Relaxed structures from a DFT study of Al on Sn's site in free-standing monolayer SnO

They can include metastable forms and reference structures, such as a clean host or a free molecule. Learned potentials proposed many of the starting structures, and made any amorphous part.

A slab (AlO50Sn49, charge +2, net moment 1 μB), relaxed in r2SCAN+rVV10:
100
Lattice="18.7767 0 0 0 18.7767 0 0 0 18" pbc="T T F"
Sn 16.802 16.636 7.436
Sn 2.002 2.171 7.478
Sn 5.775 2.006 7.935
Sn 13.197 1.669 8.037
Sn 17.017 1.901 7.974
Sn 9.643 5.511 8.031
Sn 1.672 5.647 8.047
Sn 5.73 5.572 7.989
Sn 9.45 9.387 8.032
Sn 17.1 13.133 8.002
Sn 9.195 13.267 8.03
Sn 13.104 13.32 7.966
Sn 1.845 16.719 8.005
Sn 12.988 16.878 7.987
Sn 5.543 17.016 7.989
Sn 9.45 1.796 8.132
Sn 13.249 5.567 8.141
Sn 5.71 9.245 8.071
Sn 1.986 9.389 8.136
Sn 13.121 9.528 8.08
Sn 16.692 9.487 8.131
Sn 5.558 13.104 8.113
Sn 9.236 16.99 8.127
Sn 16.729 5.683 8.232
Sn 1.976 12.961 8.212
O 17.366 18.409 8.38
O 1.667 0.38 8.545
O 3.707 2.141 8.73
O 15.125 16.817 8.736
O 1.434 3.626 8.948
O 15.24 1.562 9.032
O 7.697 5.55 9.033
O 17.31 15.192 8.95
O 5.487 0.209 9.144
O 3.538 5.528 9.117
O 9.607 7.427 9.147
O 13.144 7.567 9.147
O 18.694 9.402 9.132
O 9.296 11.338 9.141
O 11.131 13.31 9.063
O 15.185 13.366 9.051
O 5.468 15.131 9.137
O 3.602 17.089 9.097
O 13.321 3.499 9.19
O 7.598 9.223 9.239
O 5.694 11.125 9.193
O 13.13 11.558 9.195
O 1.934 14.903 9.227
O 11.164 16.907 9.235
O 11.358 1.696 9.253
O 7.529 1.949 9.261
O 9.567 3.668 9.297
O 5.665 3.838 9.301
O 16.881 3.778 9.261
O 18.638 5.829 9.274
O 5.686 7.276 9.286
O 1.821 7.573 9.346
O 3.878 9.217 9.284
O 11.299 9.537 9.283
O 16.835 11.298 9.287
O 0.088 12.98 9.297
O 7.351 13.199 9.336
O 9.187 15.126 9.292
O 13.13 15.099 9.286
O 7.31 17.033 9.261
Al 0.081 18.746 9.29
O 9.306 0.004 9.43
O 11.488 5.501 9.368
O 16.716 7.638 9.405
O 14.859 9.553 9.404
O 13.239 18.595 9.36
O 1.986 11.096 9.462
O 3.832 13.044 9.491
O 14.948 5.606 9.552
O 0.625 17.141 9.75
O 18.256 1.557 9.758
Sn 3.497 0.246 10.05
Sn 15.24 18.531 10.14
Sn 3.705 3.723 10.235
Sn 15.142 15.139 10.198
Sn 7.67 7.359 10.349
Sn 18.687 7.634 10.25
Sn 11.202 11.457 10.338
Sn 7.622 3.799 10.409
Sn 3.804 7.353 10.425
Sn 11.345 7.523 10.411
Sn 7.519 11.225 10.403
Sn 14.963 11.516 10.412
Sn 11.153 15.049 10.401
Sn 3.752 15.053 10.444
Sn 7.328 15.115 10.437
Sn 7.349 0.092 10.463
Sn 18.704 3.503 10.477
Sn 11.422 3.598 10.458
Sn 15.059 3.591 10.463
Sn 3.909 11.099 10.546
Sn 18.743 11.226 10.488
Sn 0.081 15.162 10.451
Sn 11.267 18.692 10.513
Sn 14.832 7.634 10.564

A slab (AlO50Sn49, charge +1), relaxed in r2SCAN+rVV10:
100
Lattice="18.7767 0 0 0 18.7767 0 0 0 18" pbc="T T F"
Sn 2.165 1.935 7.472
Sn 16.605 16.834 7.482
Sn 5.511 5.662 7.947
Sn 1.942 5.763 7.918
Sn 16.814 13.015 7.913
Sn 5.7 1.653 8.024
Sn 16.773 1.765 8.001
Sn 17.07 5.546 7.982
Sn 9.248 5.647 8.048
Sn 13.263 9.169 7.991
Sn 9.387 9.379 7.991
Sn 5.51 9.601 7.993
Sn 13.245 13.111 7.951
Sn 1.719 13.24 7.978
Sn 2.014 16.996 8.006
Sn 13.068 17.129 8.03
Sn 13.163 5.533 8.09
Sn 16.992 9.29 8.084
Sn 1.783 9.503 8.084
Sn 9.527 13.124 8.051
Sn 5.63 13.241 8.092
Sn 9.351 1.959 8.159
Sn 12.989 1.972 8.212
Sn 5.798 16.809 8.212
Sn 9.424 16.834 8.16
O 0.373 1.542 8.504
O 18.399 17.2 8.525
O 2.044 3.67 8.686
O 16.706 15.098 8.69
O 3.615 1.485 8.979
O 5.467 3.588 9.043
O 17.144 3.556 9.029
O 5.499 7.665 9.015
O 13.26 11.104 9.013
O 1.645 15.213 9.047
O 13.29 15.191 9.045
O 15.152 17.291 8.983
O 15.222 5.47 9.135
O 11.18 5.661 9.12
O 11.34 9.224 9.096
O 7.434 9.532 9.096
O 7.608 13.107 9.137
O 3.577 13.309 9.13
O 9.388 0.012 9.224
O 14.949 1.91 9.229
O 0.192 5.5 9.218
O 3.734 5.653 9.24
O 7.245 5.663 9.202
O 17.068 7.373 9.203
O 9.233 7.525 9.215
O 1.895 7.572 9.186
O 15.125 9.206 9.239
O 3.647 9.577 9.243
O 9.542 11.233 9.208
O 16.87 11.216 9.194
O 1.716 11.423 9.207
O 11.518 13.109 9.217
O 15.017 13.119 9.243
O 18.579 13.284 9.188
O 3.838 16.863 9.227
O 12.984 0.11 9.324
O 7.508 1.898 9.315
O 9.227 3.902 9.347
O 13.247 7.324 9.306
O 5.539 11.444 9.306
O 9.547 14.884 9.333
O 11.26 16.894 9.326
O 5.791 18.676 9.321
Al 0.001 18.765 9.323
O 11.135 2.038 9.441
O 0 9.402 9.39
O 7.648 16.756 9.449
O 13.124 3.843 9.485
O 5.672 14.938 9.482
O 17.163 0.549 9.758
O 1.618 18.211 9.759
Sn 0.249 3.474 10.043
Sn 18.522 15.3 10.04
Sn 3.679 3.643 10.173
Sn 15.08 15.126 10.178
Sn 3.75 7.61 10.347
Sn 7.338 7.606 10.295
Sn 11.429 11.157 10.297
Sn 15.011 11.167 10.348
Sn 15.111 3.735 10.42
Sn 7.313 3.794 10.396
Sn 15.155 7.348 10.394
Sn 0.089 7.429 10.436
Sn 11.238 7.465 10.354
Sn 7.542 11.296 10.357
Sn 3.629 11.434 10.395
Sn 18.685 11.372 10.43
Sn 3.681 15.039 10.421
Sn 11.451 14.989 10.399
Sn 11.195 0.025 10.514
Sn 15.15 0.078 10.464
Sn 11.13 3.916 10.526
Sn 7.655 14.868 10.528
Sn 3.629 18.698 10.462
Sn 7.579 18.768 10.513

A slab (AlO50Sn49, charge +1), relaxed in r2SCAN+rVV10:
100
Lattice="18.7767 0 0 0 18.7767 0 0 0 18" pbc="T T F"
Sn 2.093 2.144 7.472
Sn 2.192 16.694 7.515
Sn 16.939 1.668 7.696
Sn 16.867 16.979 7.742
Sn 13.296 5.491 7.912
Sn 16.987 5.592 7.929
Sn 13.293 9.422 7.913
Sn 1.941 12.925 7.948
Sn 13.127 13.304 7.916
Sn 16.962 13.271 7.878
Sn 13.074 1.761 7.996
Sn 5.614 1.927 7.965
Sn 9.359 1.995 8.015
Sn 5.494 5.629 8.026
Sn 9.453 5.598 7.973
Sn 1.73 5.827 8.023
Sn 5.57 9.284 8.013
Sn 9.432 9.322 7.953
Sn 16.874 9.488 7.993
Sn 5.572 13.076 8.016
Sn 9.335 13.136 7.982
Sn 9.271 16.889 8.02
Sn 5.641 16.998 7.982
Sn 12.97 16.97 8.005
Sn 1.744 9.395 8.135
O 0.346 1.34 8.259
O 0.365 17.069 8.532
O 2.048 14.976 8.716
O 1.725 3.748 8.81
O 17.139 3.406 8.906
O 15.029 16.997 8.938
O 5.834 0.089 8.971
O 3.513 1.725 9.022
O 15.085 1.662 8.981
O 7.455 5.614 9.045
O 13.36 7.433 8.982
O 16.866 7.505 9.014
O 13.238 11.399 9.012
O 15.079 13.406 9.013
O 17.078 15.261 8.986
O 9.266 0.076 9.092
O 15.216 5.408 9.119
O 11.453 5.591 9.067
O 7.534 9.272 9.106
O 11.424 9.364 9.055
O 9.408 11.21 9.128
O 16.859 11.465 9.08
O 0.076 13.239 9.104
O 11.262 13.17 9.106
O 5.498 15.062 9.143
O 3.59 17.155 9.051
O 11.212 1.901 9.215
O 7.491 2.106 9.153
O 13.258 3.611 9.157
O 5.414 3.772 9.243
O 3.528 5.682 9.208
O 9.496 7.441 9.169
O 3.681 9.32 9.2
O 5.618 11.141 9.166
O 7.418 13.092 9.17
O 9.305 14.95 9.199
O 13.085 15.149 9.214
O 11.089 16.914 9.225
O 17.165 18.683 9.191
O 9.448 3.879 9.296
O 5.558 7.448 9.27
O 15.071 9.473 9.266
O 18.586 9.488 9.317
O 1.815 11.21 9.349
O 3.737 13.031 9.257
O 7.467 16.848 9.257
Al 0.198 18.691 9.303
O 13.037 18.738 9.299
O 18.672 5.594 9.362
O 1.668 7.591 9.363
Sn 0.194 15.241 10.023
Sn 15.173 3.53 10.206
Sn 0.047 3.618 10.176
Sn 11.439 7.468 10.229
Sn 11.343 11.272 10.235
Sn 3.679 15.067 10.232
Sn 15.065 15.182 10.219
Sn 7.45 0.088 10.316
Sn 3.545 3.674 10.251
Sn 7.537 7.444 10.313
Sn 15.081 7.465 10.271
Sn 7.514 11.172 10.307
Sn 15.024 11.451 10.268
Sn 15.092 18.724 10.281
Sn 11.115 0.025 10.389
Sn 11.358 3.78 10.361
Sn 7.479 3.855 10.365
Sn 3.675 7.499 10.442
Sn 3.772 11.179 10.427
Sn 18.667 11.41 10.395
Sn 7.424 14.982 10.366
Sn 11.181 15.014 10.363
O 1.401 0.015 10.496
Sn 3.408 0.048 10.528
Sn 18.577 7.568 10.452

A slab (AlO50Sn49, net moment 1 μB), relaxed in r2SCAN+rVV10:
100
Lattice="18.7767 0 0 0 18.7767 0 0 0 18" pbc="T T F"
Sn 2.167 1.772 7.468
Sn 2.169 16.988 7.474
Sn 16.83 1.711 7.651
Sn 16.823 17.058 7.651
Sn 16.975 5.51 7.766
Sn 1.84 5.628 7.792
Sn 13.221 5.557 7.822
Sn 5.512 9.39 7.838
Sn 13.312 9.381 7.815
Sn 16.956 9.388 7.843
Sn 1.839 13.151 7.795
Sn 13.219 13.212 7.819
Sn 16.965 13.263 7.767
Sn 12.984 1.821 7.903
Sn 9.33 1.983 7.948
Sn 5.516 5.612 7.89
Sn 9.371 5.674 7.892
Sn 1.724 9.392 7.894
Sn 9.398 9.383 7.854
Sn 9.378 13.097 7.889
Sn 5.522 13.162 7.891
Sn 9.334 16.797 7.946
Sn 12.982 16.961 7.9
Sn 5.643 1.824 7.956
Sn 5.646 16.944 7.958
O 0.199 1.592 8.444
O 0.19 17.168 8.445
O 1.921 3.64 8.731
O 1.919 15.131 8.748
O 16.982 3.475 8.819
O 16.968 15.294 8.821
O 14.975 1.716 8.886
O 16.944 7.401 8.89
O 7.462 9.386 8.948
O 11.4 9.38 8.928
O 13.313 11.299 8.946
O 16.936 11.372 8.892
O 14.97 17.063 8.888
O 9.325 0.002 8.966
O 15.146 5.463 8.977
O 18.768 5.454 9.034
O 7.406 5.677 9.01
O 11.357 5.677 8.97
O 1.74 7.493 9.029
O 5.52 7.543 9.035
O 13.316 7.463 8.952
O 3.606 9.391 9.008
O 5.525 11.234 9.039
O 1.738 11.29 9.034
O 7.417 13.094 9.009
O 11.36 13.092 8.975
O 15.134 13.306 8.981
O 18.76 13.321 9.029
O 13.158 15.087 9.041
O 5.906 18.774 8.989
O 12.958 0.004 9.149
O 3.65 1.643 9.067
O 5.495 3.727 9.115
O 13.163 3.691 9.053
O 3.637 5.644 9.06
O 9.406 7.535 9.085
O 15.16 9.383 9.087
O 9.411 11.231 9.08
O 3.642 13.132 9.059
O 5.505 15.042 9.119
O 3.657 17.121 9.072
O 17.065 -0.002 9.166
O 11.145 1.946 9.17
O 7.544 2.024 9.17
O 9.383 3.928 9.163
O 18.669 9.39 9.182
O 9.391 14.849 9.152
O 7.549 16.752 9.169
O 11.146 16.837 9.171
Al 0.113 18.769 9.278
Sn 0.113 3.434 9.933
Sn 0.103 15.338 9.936
Sn 15.108 3.603 10.103
Sn 15.135 7.423 10.146
Sn 11.378 7.527 10.143
Sn 11.38 11.239 10.141
Sn 15.129 11.345 10.146
Sn 15.097 15.17 10.102
Sn 15.013 0.001 10.199
Sn 3.602 3.654 10.157
Sn 18.707 7.404 10.209
Sn 3.641 7.517 10.206
Sn 7.435 7.549 10.18
Sn 7.441 11.223 10.18
Sn 3.642 11.262 10.207
Sn 18.703 11.376 10.21
Sn 3.609 15.114 10.163
Sn 7.546 -0.001 10.266
Sn 11.115 0.002 10.29
Sn 11.278 3.846 10.26
Sn 7.447 3.86 10.285
Sn 7.457 14.913 10.283
Sn 11.28 14.931 10.256
O 1.4 18.764 10.394
Sn 3.419 18.772 10.532

A slab (AlO50Sn49, net moment 1 μB), relaxed in r2SCAN+rVV10:
100
Lattice="18.7767 0 0 0 18.7767 0 0 0 18" pbc="T T F"
Sn 2.178 1.795 7.476
Sn 2.159 17.003 7.469
Sn 16.82 1.729 7.658
Sn 16.837 17.076 7.652
Sn 16.96 5.504 7.769
Sn 1.855 5.623 7.795
Sn 13.201 5.558 7.825
Sn 5.515 9.397 7.839
Sn 13.312 9.39 7.814
Sn 16.955 9.369 7.844
Sn 1.827 13.143 7.795
Sn 13.24 13.22 7.82
Sn 16.98 13.256 7.767
Sn 12.973 1.811 7.91
Sn 5.538 5.618 7.892
Sn 9.374 5.68 7.892
Sn 1.724 9.373 7.895
Sn 9.401 9.406 7.853
Sn 9.38 13.107 7.89
Sn 5.503 13.164 7.889
Sn 9.335 16.779 7.948
Sn 12.996 16.956 7.906
Sn 5.656 1.822 7.959
Sn 9.329 1.963 7.953
Sn 5.637 16.939 7.952
O 0.194 1.625 8.442
O 0.197 17.201 8.449
O 1.904 15.136 8.729
O 16.963 3.487 8.837
O 1.936 3.649 8.757
O 16.989 15.303 8.807
O 14.962 1.721 8.893
O 16.932 7.386 8.9
O 13.301 7.472 8.947
O 7.466 9.408 8.948
O 11.402 9.404 8.93
O 13.328 11.311 8.947
O 16.946 11.356 8.884
O 14.99 17.069 8.892
O 18.768 5.449 9.017
O 15.119 5.463 8.977
O 7.425 5.687 9.022
O 11.345 5.684 8.988
O 1.749 7.477 9.041
O 5.537 7.552 9.036
O 3.608 9.384 9.008
O 5.513 11.241 9.043
O 1.73 11.272 9.027
O 7.403 13.103 8.995
O 11.375 13.104 8.963
O 15.162 13.308 8.986
O 18.761 13.314 9.048
O 5.908 18.764 8.983
O 9.323 18.752 8.973
O 3.673 1.656 9.071
O 5.522 3.732 9.115
O 13.139 3.686 9.052
O 9.384 3.916 9.144
O 3.663 5.645 9.059
O 9.41 7.557 9.076
O 15.158 9.378 9.088
O 9.414 11.255 9.088
O 3.62 13.13 9.061
O 5.481 15.042 9.116
O 13.185 15.088 9.052
O 3.641 17.13 9.066
O 17.07 0.025 9.172
O 11.136 1.925 9.183
O 7.552 2.006 9.186
O 18.669 9.365 9.181
O 9.391 14.841 9.174
O 7.539 16.732 9.157
O 11.155 16.82 9.166
O 12.96 18.769 9.159
Al 0.117 0.025 9.278
Sn 0.112 3.441 9.939
Sn 0.105 15.339 9.936
Sn 15.086 3.607 10.109
Sn 15.12 7.419 10.147
Sn 11.373 7.543 10.144
Sn 11.388 11.257 10.141
Sn 15.141 11.343 10.145
Sn 15.123 15.175 10.103
Sn 15.019 0.005 10.205
Sn 3.627 3.661 10.164
Sn 18.707 7.384 10.211
Sn 3.655 7.514 10.208
Sn 7.447 7.566 10.181
Sn 7.436 11.24 10.179
Sn 3.632 11.258 10.207
Sn 18.703 11.356 10.211
Sn 3.589 15.121 10.156
Sn 11.266 3.838 10.263
Sn 7.46 3.856 10.287
Sn 7.444 14.907 10.282
Sn 11.292 14.926 10.26
Sn 7.542 18.757 10.267
Sn 11.114 18.759 10.296
O 1.406 0.036 10.391
Sn 3.424 0.004 10.531

A slab (AlO50Sn49, net moment 1 μB), relaxed in r2SCAN+rVV10:
100
Lattice="18.7767 0 0 0 18.7767 0 0 0 18" pbc="T T F"
Sn 1.821 2.031 7.667
Sn 16.935 2.028 7.667
Sn 16.948 16.737 7.666
Sn 1.831 16.755 7.667
Sn 5.543 1.822 7.87
Sn 9.402 1.76 7.935
Sn 13.245 1.813 7.868
Sn 9.398 5.45 7.876
Sn 5.654 5.552 7.876
Sn 13.129 5.575 7.878
Sn 1.865 5.792 7.92
Sn 16.9 5.806 7.922
Sn 5.745 9.377 7.89
Sn 9.381 9.388 7.858
Sn 13.028 9.398 7.889
Sn 1.881 12.977 7.922
Sn 16.921 12.971 7.92
Sn 5.644 13.215 7.878
Sn 13.125 13.206 7.876
Sn 9.375 13.325 7.876
Sn 13.242 16.942 7.868
Sn 5.537 16.969 7.87
Sn 9.389 17.011 7.935
Sn 1.963 9.379 7.986
Sn 16.83 9.392 7.986
O 1.689 0.007 8.594
O 17.072 18.769 8.583
O 3.565 1.899 8.942
O 18.76 1.873 8.928
O 16.959 3.873 8.943
O 9.389 7.394 8.928
O 9.374 11.383 8.93
O 1.812 14.913 8.942
O 16.982 14.897 8.948
O -0.001 16.903 8.929
O 7.437 1.783 9.009
O 11.366 1.776 9.02
O 15.206 1.89 8.962
O 13.224 3.674 9.049
O 1.794 3.865 8.951
O 5.76 7.44 9.009
O 13.018 7.472 9.01
O 5.752 11.314 9.001
O 13.016 11.323 9.018
O 3.567 16.896 8.953
O 15.212 16.864 8.952
O 7.424 17.001 9.014
O 11.355 16.982 9.013
O 5.437 0.01 9.118
O 9.405 3.577 9.133
O 5.564 3.664 9.07
O 7.536 5.467 9.058
O 11.258 5.484 9.067
O 3.782 5.647 9.054
O 14.989 5.672 9.069
O 18.769 5.811 9.098
O 0.01 9.385 9.055
O 3.942 9.373 9.107
O 7.599 9.381 9.126
O 11.164 9.396 9.12
O 14.844 9.399 9.094
O 0.017 12.962 9.101
O 3.787 13.12 9.074
O 15.001 13.108 9.051
O 7.513 13.302 9.067
O 11.24 13.296 9.054
O 5.553 15.117 9.056
O 13.22 15.092 9.064
O 9.38 15.195 9.135
O 13.348 18.762 9.104
O 1.97 7.589 9.234
O 16.809 7.607 9.236
O 1.981 11.17 9.228
O 16.823 11.176 9.239
Al 18.767 0 9.346
O 9.399 18.773 9.25
Sn 3.427 0.01 10.091
Sn 15.349 18.765 10.09
Sn 7.475 3.631 10.24
Sn 11.326 3.636 10.24
Sn 3.664 3.741 10.178
Sn 15.106 3.75 10.18
Sn 18.765 3.747 10.168
Sn 7.586 7.42 10.198
Sn 11.192 7.436 10.199
Sn 7.574 11.345 10.199
Sn 11.183 11.351 10.198
Sn 0.009 15.028 10.167
Sn 3.668 15.04 10.18
Sn 15.115 15.017 10.178
Sn 7.455 15.146 10.241
Sn 11.31 15.132 10.239
Sn 7.394 0.004 10.274
Sn 3.901 7.497 10.273
Sn 14.877 7.525 10.274
Sn 0.002 7.582 10.334
Sn 0.014 11.189 10.334
Sn 3.904 11.257 10.275
Sn 14.884 11.266 10.272
Sn 11.399 18.767 10.273

A slab (AlO50Sn49, charge +1), relaxed in HSE06:
100
Lattice="18.8887 0 0 0 18.8887 0 0 0 18" pbc="T T F"
Sn 2.135 16.838 7.444
Sn 16.633 2.031 7.485
Sn 16.811 5.834 7.901
Sn 2.098 1.934 7.981
Sn 1.814 5.569 7.97
Sn 13.228 5.741 8.012
Sn 13.3 9.709 8.047
Sn 5.451 13.222 8.024
Sn 17.024 17.055 7.956
Sn 5.674 17.207 8.021
Sn 13.14 1.622 8.086
Sn 5.774 5.577 8.124
Sn 9.598 5.705 8.105
Sn 1.85 9.249 8.125
Sn 5.558 9.262 8.067
Sn 9.428 9.542 8.065
Sn 17.058 9.489 8.12
Sn 1.905 13.073 8.07
Sn 9.288 13.237 8.1
Sn 17.229 13.253 8.094
O 0.369 17.64 8.128
Sn 5.895 1.95 8.215
Sn 9.514 1.871 8.184
Sn 13.273 13.336 8.156
Sn 9.419 16.863 8.179
Sn 13.157 16.874 8.259
O 18.46 1.769 8.511
O 16.67 3.778 8.672
O 1.882 15.244 8.866
O 3.568 17.422 8.947
O 15.23 1.486 8.988
O 18.65 5.55 9.043
O 13.245 7.763 9.041
O 17.458 15.305 9.022
Al 0.019 0.148 9.147
O 13.305 3.591 9.097
O 1.688 3.673 9.086
O 3.729 5.478 9.106
O 5.464 11.21 9.091
O 11.266 13.227 9.115
O 5.399 15.299 9.077
O 3.901 1.973 9.199
O 7.734 5.718 9.239
O 9.597 7.672 9.226
O 7.468 9.381 9.175
O 11.385 9.711 9.163
O 1.909 11.185 9.224
O 7.212 13.235 9.22
O 15.433 13.388 9.235
O 5.818 0.081 9.305
O 9.62 3.857 9.287
O 11.527 5.725 9.313
O 14.988 5.735 9.281
O 1.799 7.305 9.26
O 5.649 7.381 9.329
O 16.897 7.59 9.251
O 3.696 9.205 9.323
O 15.164 9.623 9.261
O 9.258 11.409 9.302
O 17.198 11.351 9.28
O 7.519 16.932 9.272
O 15.113 16.924 9.295
O 13.065 18.73 9.334
O 9.46 18.779 9.252
O 11.314 1.822 9.387
O 0.032 9.298 9.354
O 13.356 11.575 9.378
O 3.66 13.238 9.353
O 9.264 14.942 9.428
O 11.245 16.76 9.426
O 7.738 1.957 9.463
O 5.817 3.837 9.48
O 0.197 13.222 9.46
O 13.267 14.979 9.578
O 1.62 0.677 9.664
O 17.348 18.377 9.65
Sn 18.615 3.555 9.975
Sn 15.108 3.728 10.194
Sn 3.644 15.28 10.236
Sn 11.454 7.717 10.344
Sn 7.348 11.309 10.349
Sn 0.218 15.175 10.28
Sn 3.587 0.104 10.403
Sn 3.828 3.779 10.42
Sn 11.486 3.762 10.424
Sn 3.722 7.329 10.419
Sn 18.793 7.352 10.394
Sn 7.619 7.565 10.402
Sn 15.03 7.67 10.378
Sn 3.743 11.198 10.415
Sn 11.308 11.456 10.403
Sn 15.262 11.467 10.447
Sn 7.319 15.09 10.411
Sn 15.38 18.789 10.44
Sn 7.772 3.874 10.537
Sn 0.098 11.218 10.505
Sn 15.203 15.134 10.495
Sn 7.613 18.83 10.496
Sn 11.285 18.784 10.526
Sn 11.207 14.944 10.556

A slab (AlO50Sn49, net moment 1 μB), relaxed in HSE06:
100
Lattice="18.8887 0 0 0 18.8887 0 0 0 18" pbc="T T F"
Sn 1.825 2.036 7.683
Sn 17.038 2.03 7.684
Sn 17.055 16.843 7.681
Sn 1.84 16.865 7.684
Sn 5.57 1.836 7.882
Sn 9.462 1.768 7.943
Sn 13.334 1.822 7.881
Sn 9.459 5.478 7.898
Sn 5.694 5.579 7.895
Sn 13.205 5.606 7.897
Sn 1.872 5.828 7.931
Sn 17 5.843 7.933
Sn 5.791 9.429 7.912
Sn 9.437 9.444 7.888
Sn 13.094 9.457 7.911
Sn 17.027 13.046 7.931
Sn 1.896 13.051 7.933
Sn 5.682 13.296 7.898
Sn 13.198 13.289 7.894
Sn 9.427 13.408 7.898
Sn 13.329 17.038 7.88
Sn 5.561 17.072 7.883
Sn 9.444 17.114 7.943
Sn 1.984 9.432 7.994
Sn 16.924 9.45 7.994
O 1.693 0.01 8.61
O 17.178 18.878 8.599
O 3.577 1.916 8.947
O 18.869 1.88 8.927
O 17.065 3.902 8.94
O 9.448 7.43 8.944
O 9.426 11.458 8.945
O 1.819 14.998 8.939
O 17.096 14.978 8.947
O 0.002 17.008 8.927
O 7.478 1.79 9.004
O 11.445 1.779 9.017
O 15.305 1.9 8.971
O 1.792 3.894 8.951
O 5.806 7.472 9.018
O 13.086 7.514 9.017
O 0.012 9.441 9.041
O 5.797 11.385 9.008
O 13.081 11.401 9.029
O 15.093 13.186 9.048
O 3.58 16.998 8.961
O 15.312 16.957 8.957
O 7.46 17.11 9.011
O 11.429 17.085 9.008
O 5.459 0.015 9.114
O 9.467 3.581 9.137
O 5.594 3.682 9.081
O 13.31 3.691 9.056
O 7.589 5.485 9.068
O 11.326 5.505 9.081
O 3.803 5.678 9.053
O 15.078 5.708 9.073
O 18.877 5.864 9.097
O 3.984 9.424 9.113
O 7.649 9.433 9.147
O 11.225 9.454 9.14
O 14.916 9.46 9.098
O 0.023 13.02 9.099
O 3.812 13.197 9.079
O 7.558 13.393 9.082
O 11.299 13.389 9.064
O 5.58 15.213 9.063
O 13.302 15.182 9.076
O 9.432 15.302 9.139
O 13.44 18.869 9.1
O 1.99 7.64 9.234
O 16.9 7.664 9.235
O 2.006 11.225 9.227
O 16.918 11.236 9.239
O 9.456 18.885 9.246
Al 18.878 -0.001 9.353
Sn 3.45 0.013 10.088
Sn 15.439 18.872 10.087
Sn 7.524 3.642 10.234
Sn 11.397 3.646 10.234
Sn 3.68 3.767 10.17
Sn 15.2 3.775 10.172
Sn 18.873 3.767 10.158
Sn 7.634 7.455 10.201
Sn 11.26 7.476 10.202
Sn 7.618 11.417 10.202
Sn 11.247 11.426 10.201
Sn 0.012 15.119 10.157
Sn 3.686 15.128 10.173
Sn 15.212 15.101 10.169
Sn 7.498 15.249 10.235
Sn 11.375 15.232 10.233
Sn 7.438 0.006 10.259
Sn 3.926 7.538 10.265
Sn 0.001 7.637 10.319
Sn 14.965 7.574 10.267
Sn 0.017 11.246 10.319
Sn 3.931 11.32 10.268
Sn 14.973 11.336 10.264
Sn 11.47 18.876 10.258

A slab (AlO50Sn49, charge -1), relaxed in r2SCAN+rVV10:
100
Lattice="18.7767 0 0 0 18.7767 0 0 0 18" pbc="T T F"
Sn 1.964 17.451 7.408
Sn 2.158 1.831 7.505
Sn 17.081 16.95 7.482
Sn 9.308 16.69 7.718
Sn 13.247 16.904 7.713
Sn 13.017 1.735 7.843
Sn 9.396 1.789 7.799
Sn 13.019 5.615 7.839
Sn 16.806 5.557 7.826
Sn 13.176 9.472 7.829
Sn 17.09 13.02 7.8
Sn 9.319 13.256 7.815
Sn 13.388 13.254 7.772
Sn 5.586 1.784 7.938
Sn 16.802 1.82 7.89
Sn 5.767 5.588 7.916
Sn 9.399 5.657 7.878
Sn 1.838 9.2 7.937
Sn 16.908 9.218 7.891
Sn 5.626 9.431 7.866
Sn 9.398 9.583 7.857
Sn 1.788 13.098 7.918
Sn 5.348 13.221 7.866
Sn 5.394 17.018 7.851
Sn 1.99 5.512 7.953
O 17.184 15.161 8.6
O 0.044 17.541 8.571
O 0.257 1.938 8.65
O 11.281 16.662 8.737
O 11.441 13.294 8.781
O 7.419 16.719 8.837
O 15.389 17.158 8.803
O 9.387 18.545 8.806
O 9.443 3.722 8.931
O 13.001 3.678 8.942
O 16.719 3.654 8.91
O 18.659 5.498 8.937
O 13.049 7.573 8.938
O 9.42 7.659 8.943
O 7.277 13.265 8.893
O 1.736 15.021 8.904
O 7.647 1.793 9.039
O 14.835 1.752 8.998
O 14.855 5.584 9.011
O 5.786 7.59 9.018
O 3.741 9.299 9.031
O 7.564 9.58 9.031
O 11.296 9.613 9.011
O 16.974 11.113 8.981
O 5.512 11.287 9.039
O 13.309 11.416 8.959
O 15.318 13.213 9
O 13.477 15.144 8.961
O 5.265 15.162 8.997
O 13.053 18.594 8.975
O 5.764 18.743 9.026
O 11.186 1.722 9.091
O 3.647 1.801 9.143
O 5.745 3.641 9.066
O 4.005 5.625 9.097
O 11.216 5.674 9.123
O 16.786 7.378 9.09
O 18.742 9.149 9.113
O 14.998 9.36 9.05
O 1.77 11.112 9.06
O 9.391 11.529 9.07
O 3.573 13.102 9.145
O 3.402 17.254 9.058
O 7.609 5.639 9.151
O 1.912 7.346 9.196
O 9.34 14.923 9.173
O 18.712 13.086 9.252
Al 0.088 0.309 9.495
O 1.982 4.055 9.452
O 17.101 0.584 9.623
Sn 15.342 15.197 9.999
Sn 0.053 3.615 10.134
Sn 14.896 3.676 10.133
Sn 11.362 11.49 10.107
Sn 7.318 15.044 10.142
Sn 11.35 15.018 10.083
Sn 0.024 15.132 10.058
Sn 11.201 18.534 10.073
Sn 7.556 18.629 10.105
Sn 7.607 3.653 10.209
Sn 11.214 3.685 10.19
Sn 18.735 7.275 10.241
Sn 3.862 7.46 10.246
Sn 14.911 7.457 10.188
Sn 7.588 7.621 10.195
Sn 11.247 7.625 10.165
Sn 3.663 11.209 10.23
Sn 15.126 11.288 10.163
Sn 7.419 11.431 10.164
Sn 3.454 15.269 10.152
Sn 15.13 18.771 10.241
Sn 3.858 3.709 10.33
Sn 18.754 11.098 10.269
Sn 3.4 0.091 10.569
O 1.389 0.23 10.592
